Simulation summary

We ran r²SCAN on CaPdInPb (Cmc21) and found that its enthalpy of formation is -0.63 eV atom⁻¹.

We ran r²SCAN on monoclinic GdTiNbO6 (P21/c) and found that its enthalpy of formation is -3.36 eV atom⁻¹.

When monoclinic NaPt2Au3O6 (C2/m) is calculated with HSEsol, the enthalpy of formation is -0.53 eV atom⁻¹.

We ran r2SCAN+rVV10 on CsCuHgSnS4 (C2) and found that its enthalpy of formation is -0.63 eV atom⁻¹.

We ran r2SCAN+U on monoclinic Sr4Ti5O14 (C2/m) and found that its enthalpy of formation is -3.42 eV atom⁻¹.

We ran HSE06 on tetragonal CaZn4Al10Te20 (I-4) and found that its enthalpy of formation is -0.65 eV atom⁻¹.

We ran r2SCANh on orthorhombic Hf3O3N2 (Cmcm) and found that its enthalpy of formation is -2.99 eV atom⁻¹.

We ran r²SCAN on rhombohedral LuScZrWRu4 (R3m) and found that its enthalpy of formation is -0.48 eV atom⁻¹.

We ran r2SCAN+rVV10 on trigonal AlGe3Te5 (P3m1) (non-spin-polarized) and found that its enthalpy of formation is -0.17 eV atom⁻¹.

We ran r²SCAN on orthorhombic MgTiN2 (Fdd2) and found that its enthalpy of formation is -1.53 eV atom⁻¹.

We ran r2SCAN+rVV10 on orthorhombic Cs2La3BiTe4 (Cmmm) and found that its enthalpy of formation is -1.62 eV atom⁻¹.

When orthorhombic CsBaAu3 (Cmcm) is calculated with PBEsol, the enthalpy of formation is -0.47 eV atom⁻¹.

We ran r2SCAN+D4 on Y2C electride (R-3m) and found that its enthalpy of formation is -0.42 eV atom⁻¹.

When tetragonal K4Na4Tl3InAl4F24 (P-42m) is calculated with r2SCAN+rVV10, the enthalpy of formation is -3.25 eV atom⁻¹.

We ran r²SCAN on tetragonal Ba2YRe2Co2Si4 (I-4m2) and found that its enthalpy of formation is -0.42 eV atom⁻¹.

When Nd4Cu3Sb8 (P-42m) is calculated with r²SCAN, the enthalpy of formation is -0.82 eV atom⁻¹.